Calculated properties

compound, symmetry, case, method, average volume per atom [Å³ per atom]
cubic Cu3GaN, Pm-3m, P = 5 GPa, PET-OMAD-S (machine-learned potential), 11.6
tetragonal ordered AlAs0.5Sb0.5, P-4m2, -, LDA, 25.2